Simulation summary

Q: What does HISS give for Zr3Ti3SiAs2 (P31m)?
A: The density of states N(E) averaged over approximately E<sub>F</sub> ± 0.4 eV is 0.315 states/eV per atom.

Task: estimate the DFT (PBEsol) result for Ca2AgC (Cmcm).
Answer: density of states N(E) averaged over approximately E<sub>F</sub> ± 0.4 eV 0.639 states/eV per atom

Task: estimate the DFT (PBEsol) result for a neutral Pt-on-Si antisite (5-fold site) in Sr2Pt4Si3 (C2) (36-atom cell).
Answer: density of states N(E) averaged over approximately E<sub>F</sub> ± 0.4 eV 0.475 states/eV per atom

Task: estimate the v2-sregTM result for Pb substituting for Mo (next to 3 Mo, 1 Ti and 12 V) in TiV8Mo3 (P3m1) (1 in 9).
Answer: density of states N(E) averaged over approximately E<sub>F</sub> ± 0.4 eV 0.897 states/eV per atom

Q: What does DFT (PBEsol) give for Au<sub>4</sub>CoCu<sub>3</sub>In<sub>4</sub> (P2/m)?
A: The density of states N(E) averaged over approximately E<sub>F</sub> ± 0.4 eV is 0.395 states/eV per atom and the alloy formation enthalpy from the Imma parent compounds CuAuIn and CoAuIn is -13.41 meV/atom.

Q: What does r²SCAN+rVV10 give for Hf<sub>3</sub>MgPd<sub>4</sub> (P4/mmm)?
A: The density of states N(E) averaged over approximately E<sub>F</sub> ± 0.4 eV is 0.742 states/eV per atom.

Q: What does DFT (r2SCAN) give for a neutral Al vacancy (14-fold site) in Fe2PtAl3 (P4/mmm) (24-atom cell)?
A: The density of states N(E) averaged over approximately E<sub>F</sub> ± 0.4 eV is 0.587 states/eV per atom, the spin polarization near the Fermi level is -32.75 % and the maximum atom-resolved spin moment is 2.421 μ_B.

Task: estimate the HSE03 result for Ag substituting for Au in YAuSi (P31m) (1 in 9).
Answer: density of states N(E) averaged over approximately E<sub>F</sub> ± 0.4 eV 0.152 states/eV per atom

Q: What does DFT (r2SCAN) give for CoNb<sub>6</sub>Ta<sub>2</sub> (Immm)?
A: The density of states N(E) averaged over approximately E<sub>F</sub> ± 0.4 eV is 0.960 states/eV per atom and the alloy formation enthalpy from the I4/mmm parent compounds Ta<sub>8</sub>Co and Nb<sub>8</sub>Co is 10.02 meV/atom.

Task: estimate the WC result for a neutral indium vacancy defect (Vac<sub>In</sub>) (next to 2 Al and 10 In) in AlIn<sub>7</sub> (Fm-3m) (32 atoms per supercell) (remark: doubtful).
Answer: density of states N(E) averaged over approximately E<sub>F</sub> ± 0.4 eV 0.558 states/eV per atom

Task: estimate the DFT (r2SCAN) result for zinc on the germanium site (Zn<sub>Ge</sub>) in GeHf<sub>2</sub> (I4/mcm) (site fraction 1/8).
Answer: density of states N(E) averaged over approximately E<sub>F</sub> ± 0.4 eV 0.525 states/eV per atom

Q: What does r²SCAN+rVV10+SOC give for GaGe<sub>7</sub>Ti<sub>4</sub> (C2)?
A: The density of states N(E) averaged over approximately E<sub>F</sub> ± 0.4 eV is 0.272 states/eV per atom.

Task: estimate the DFT (r2SCAN) result for Ta6TiC7 (R-3m).
Answer: density of states N(E) averaged over approximately E<sub>F</sub> ± 0.4 eV 0.295 states/eV per atom

Task: estimate the HSE12s result for Ag<sub>5</sub>CaMg (I-4m2).
Answer: density of states N(E) averaged over approximately E<sub>F</sub> ± 0.4 eV 0.306 states/eV per atom

Task: estimate the DFT (PBEsol) result for titanium on the zirconium site (Ti<sub>Zr</sub>) (14-fold site) in Al<sub>2</sub>SnZr<sub>5</sub> (Fmmm) (site fraction 1/20).
Answer: density of states N(E) averaged over approximately E<sub>F</sub> ± 0.4 eV 1.180 states/eV per atom

Q: What does r²SCAN+rVV10 give for Pd substituting for Sn in L12 Pt3Sn (Pm-3m) (1 in 8)?
A: The density of states N(E) averaged over approximately E<sub>F</sub> ± 0.4 eV is 0.574 states/eV per atom.

Task: estimate the hybrid DFT (HSE06) result for Cu substituting for Ni (next to 4 Fe, 5 Ni and 3 Pt) in Fe3Co2Pt3Ni4 (Pm) (1 in 8).
Answer: density of states N(E) averaged over approximately E<sub>F</sub> ± 0.4 eV 0.273 states/eV per atom, spin polarization near the Fermi level -29.05 %, net spin magnetization integrated over the cell 35.76 μ_B and maximum atom-resolved spin moment 3.524 μ_B

Q: What does r²SCAN-L give for Ti6Sn2O (P-3m1)?
A: The density of states N(E) averaged over approximately E<sub>F</sub> ± 0.4 eV is 0.991 states/eV per atom.

Task: estimate the WC result for antimony on the germanium site (Sb<sub>Ge</sub>) in Au<sub>3</sub>BaGe (C2/m) (site fraction 1/6).
Answer: density of states N(E) averaged over approximately E<sub>F</sub> ± 0.4 eV 0.381 states/eV per atom

Task: estimate the DFT (r2SCAN) result for Br<sub>4</sub>OTlW (P-1).
Answer: density of states N(E) averaged over approximately E<sub>F</sub> ± 0.4 eV 0.569 states/eV per atom

Q: What does SOGGA give for Bi<sub>2</sub>O<sub>6</sub>Ru (C2/m)?
A: The density of states N(E) averaged over approximately E<sub>F</sub> ± 0.4 eV is 0.332 states/eV per atom.

Task: estimate the DFT-LDA result for Sc4RhPt2Pd (R-3m).
Answer: density of states N(E) averaged over approximately E<sub>F</sub> ± 0.4 eV 0.641 states/eV per atom

Task: estimate the DFT (r2SCAN) result for Co<sub>6</sub>NbTi (Fm-3m).
Answer: density of states N(E) averaged over approximately E<sub>F</sub> ± 0.4 eV 0.968 states/eV per atom

Task: estimate the DFT (PBEsol) result for a neutral carbon vacancy defect (Vac<sub>C</sub>) (site 1 of 3) in C<sub>3</sub>N<sub>3</sub>Nb<sub>5</sub>W (P3m1) (48 atoms per supercell).
Answer: density of states N(E) averaged over approximately E<sub>F</sub> ± 0.4 eV 0.345 states/eV per atom

Q: What does DFT (r2SCAN) give for a neutral lanthanum vacancy defect (Vac<sub>La</sub>) in GeLa<sub>2</sub>Rh<sub>3</sub> (R-3m) (24 atoms per supercell)?
A: The density of states N(E) averaged over approximately E<sub>F</sub> ± 0.4 eV is 0.492 states/eV per atom.

Q: What does DFT (PBEsol) give for a neutral Ir-on-Ge antisite (site 1 of 2) in SrLaIr4Ge4 (P4/mmm) (30-atom cell)?
A: The density of states N(E) averaged over approximately E<sub>F</sub> ± 0.4 eV is 0.410 states/eV per atom.

Task: estimate the HSE03 result for a neutral lanthanum antisite on the tellurium site (La<sub>Te</sub>) (next to 4 Ca and 2 La) in CaLa<sub>4</sub>Te<sub>5</sub> (I4/mmm) (50 atoms per supercell).
Answer: density of states N(E) averaged over approximately E<sub>F</sub> ± 0.4 eV 0.515 states/eV per atom

Task: estimate the DFT (r2SCAN) result for a neutral P vacancy in La3NPBi (P21/m) (24-atom cell).
Answer: density of states N(E) averaged over approximately E<sub>F</sub> ± 0.4 eV 0.370 states/eV per atom

Task: estimate the DFT (PBEsol) result for Au<sub>4</sub>Bi<sub>3</sub>In<sub>4</sub>Sn (Pm).
Answer: density of states N(E) averaged over approximately E<sub>F</sub> ± 0.4 eV 0.405 states/eV per atom, Voigt–Reuss–Hill shear modulus 13.38 GPa, VRH Young's modulus 37.36 GPa, largest normal-mode wavenumber at the simulation cell's Brillouin-zone center 152.0 cm-1, alloy formation enthalpy from the R-3m parent compounds AuInBi and AuInSn 3.942 meV/atom and Poisson's ratio (Voigt–Reuss–Hill average) 0.396

Q: What does OFR2 give for BiCoLa<sub>3</sub> (R-3m)?
A: The density of states N(E) averaged over approximately E<sub>F</sub> ± 0.4 eV is 0.925 states/eV per atom.

Task: estimate the DFT (PBEsol) result for In substituting for Zn in Sc2Cu2Zn (P4/mbm) (1 in 6).
Answer: density of states N(E) averaged over approximately E<sub>F</sub> ± 0.4 eV 0.795 states/eV per atom

Task: estimate the OFR2 result for a neutral iron antisite on the rhodium site (Fe<sub>Rh</sub>) in FeNb<sub>6</sub>Rh (Pm-3) (32 atoms per supercell).
Answer: density of states N(E) averaged over approximately E<sub>F</sub> ± 0.4 eV 0.839 states/eV per atom